DFT results

B3LYP-D4/C-PCM predicts that the second transition state in the aqueous cleavage of the Si-O bond of SiH3-OSiH3 (a cluster model of hydrogen silsesquioxane) by HF2⁻ (3 further explicit waters, etchant at 1 mol/L, associative path; at this point: Si-O breaks and 2 H transfers) has a Si–O distance to the leaving group of 2.096 Å and a magnitude of the imaginary wavenumber of 687 cm-1.
B3LYP-D4/C-PCM predicts that the second transition state in the aqueous cleavage of the Si-O bond of Si(OSiH3)3-OSiH3 (a cluster model of SiO2) by H3PO4 (3 further explicit waters, etchant at 1 mol/L, associative path; at this point: H transfer) has a Si–O distance to the leaving group of 1.888 Å and a magnitude of the imaginary wavenumber of 354 cm-1.